Calculations on the (01-12) facet of trigonal ThMg₂Bi₂ (P-3m1, No. 164) with r2SCAN meta-GGA yield a work function φ of 3.63 eV.
With r2SCAN meta-GGA, we obtain for the (110) facet of tetragonal Lu₅Zr₃Co₁₆ (P-4m2, No. 115) a work function φ of 3.50 eV.
Calculations on the (001) facet of tetragonal Nb₆IrSi (P-4m2, No. 115) with r2SCAN meta-GGA yield a work function φ of 3.74 eV.
With r2SCAN meta-GGA, we obtain for the (110) facet of orthorhombic Cu₆Zn₆Al (Fmm2, No. 42) a work function φ of 4.42 eV.